Computed values

reaction Ir(EtCp)(chd)* → Ir(chd)* + (EtCp)* on Ir(111) precovered with 5.6 NH per nm², 1.61 nm² cell, chd: 1,3-cyclohexadiene; rev-vdW-DF2 (remark: this method missed its lab check on clean surfaces' barriers; counts from the reactant's rearranged layer; the top may be too high, as its layer is in a higher form than the reactant's; the search may have missed a lower arrangement of the layer; the path may rise further; only an estimate, as no saddle converged); ETS relative to the gas-phase reactant 0.72 eV